Simulation summary

Compound; Case; Functional; Mean number of hydrogen bonds accepted from the solute by outer-shell water molecules; Average number of solute–outer water hydrogen bonds with the solute as acceptor
C₄H₃O₄⁻ dissolved in water; "singlet, protonated at carboxyl O; ligand, in any protonation state: maleate"; B3LYP-D4/C-PCM with 12 explicit outer waters; 1; 6.3
C₄H₆O₄ in aqueous solution; "singlet, protonated at carboxyl O ×2; ligand, in any protonation state: succinate"; B3LYP-D4/C-PCM with 12 explicit outer waters; 2; 4
C₂H₄NO₂⁻ dissolved in water; "singlet; ligand, in any protonation state: glycinate"; B3LYP-D4/C-PCM with 12 explicit outer waters; 0.0; 5.7
aqueous C9H7NO; "singlet, protonated at phenolic O; ligand, in any protonation state: 8-hydroxyquinolinate"; B3LYP-D4/C-PCM with 12 explicit outer waters; 1; 3.3
C₂H₄N₄ in aqueous solution; "singlet, protonated at ring N; ligand, in any protonation state: 3-amino-1,2,4-triazole"; B3LYP-D4/C-PCM with 12 explicit outer waters; 1.7; 3.3
aqueous C3H3N2⁻; "singlet; ligand, in any protonation state: pyrazole"; B3LYP-D4/C-PCM with 12 explicit outer waters; 0.0; 4